DFT results

## tantalum silicide (TaSi$_{2}$) [P6$_{2}$22], suspended (10-10)-oriented film, 0.78 nm in thickness,, atomic layers: 11, termination: Si on both faces, as-cut spacing to next Si layer: 0.66 Å
DFT (r2SCAN) results
separation of atomic planes 1 and 2 from the top after relaxation: 0.452 Å
separation of atomic planes 2 and 3 from the top after relaxation: 0.726 Å
separation of atomic planes 3 and 4 from the top after relaxation: 0.709 Å